Formula & Symmetry & Case & Functional & Remark & Result \\
\hline
Au3Cu & I4/mmm & (100) surface, 4.0 Å film & PBEsol & - & mean density of states in a window of roughly ±0.2 eV centred on E_F 0.395 states/eV per atom \\
ordered YAgSe0.75S0.25Te & No. 6 & - & MACE-MPA-0 (machine-learned potential) & - & enthalpy of formation -1.11 eV per atom \\
Cu2HgGeS3Se & No. 8 & - & PBEsol & - & V/N 20.2 Å³/atom \\
CoAg & No. 166 & Zn dopant on a Co site (ZnCo), 1 in 16 & PBEsol & - & cell parameter a 2.678 Å; c 13.34 Å; average distance from the dopant site to its 12 nearest neighbors 2.741 Å; per-atom volume change ΔV/V_0 0.698 % \\
ilmenite-type zinc metasilicate & No. 148 & Na dopant on a Zn site (NaZn), 1 in 8 & AM05 & doubtful: the moment doesn't fit the electron count, so bands are partly filled on this k-mesh & calculated maximum bandgap in the neighbourhood of the Fermi energy 4.119 eV; calculated E_gap (HOMO-LUMO) 0.000 eV \\
NbPt2(100) surface & No. 71 & 5.6 Å film & HSE03+SOC & - & vacuum work function 4.70 eV \\
CoPtNi6 & No. 187 & - & PBEsol & - & mean density of states in a window of roughly ±0.4 eV centred on E_F 1.487 states/eV per atom; spin polarisation near the Fermi level -66.28 %; maximum local spin moment 1.891 μB \\
Ga2SiO5 & No. 63 & - & rev-vdW-DF2 & - & effective mass of electrons 0.33 m0 \\
CsHg2InSe4(100) surface & No. 23 & 13.7 Å film & HSE12 & - & calculated smallest direct gap 2.992 eV \\
Ca2BiF(110) surface & No. 14 & 10.6 Å film & BEEF-vdW & - & CBM depth below vacuum 3.34 eV \\
ordered Mg0.5Hg0.25Zn0.25S(11-20) surface & No. 156 & 6.0 Å film & HSEsol & - & calculated band gap 3.14 eV \\
In8N5P3 & No. 6 & Pb dopant on an In site (PbIn) (site 5 of 8), 1 in 16 & MS-B86bl & - & mean density of states in a window of roughly ±0.4 eV centred on E_F 0.115 states/eV per atom \\
CsAlTe2(101) surface & No. 140 & 13.9 Å film & r2SCAN & - & CBM depth below vacuum 2.16 eV \\
KAsSe2 & No. 9 & I dopant on a Se site (ISe) (site 2 of 4), 1 in 16 & HSE06 & doubtful: it includes the strain energy of another functional's geometry & energy of substitution 0.75 eV \\
InClBr2 & No. 1 & freestanding sheet, 1 layer & r²SCAN+D3(BJ) & - & ionization potential 7.80 eV \\
Zr4S5SeTe2 & Pm & sheet, 1 layer & r²SCAN+SOC & - & CBM depth below vacuum 5.08 eV \\
Ba3Sb2O & No. 55 & - & HSE06 & - & calculated maximum bandgap in the neighbourhood of the Fermi energy 0.885 eV; calculated E_gap (HOMO-LUMO) 0.885 eV \\
Cs2MgBr2Cl2 & No. 139 & - & PBEsol & - & effective mass of electrons 0.38 m0 \\
Y6GaTe5 & No. 12 & La dopant on an Y site (LaY) (site 1 of 2), 1 in 18 & PBEsol & - & energy of substitution -0.23 eV \\
BaZn2Bi2 & I4/mmm & - & BLYP & - & V/N 31.6 Å³/atom \\
Li2BaSrSb2 & P-3m1 & (11-20) surface, 7.2 Å film & HSE06 & - & calculated band gap 1.28 eV \\
TiTa2Ru4Al & P4/mmm & (110) surface, 10.9 Å film & PBEsol & - & calculated band gap 0.00 eV \\
Zr4CN2 & Imma & - & vdW-DF-C09 & doubtful: it includes the strain energy of another functional's geometry & enthalpy of formation -1.64 eV per atom \\
V5Co & No. 65 & - & r2SCAN & - & V/N 12.6 Å³/atom \\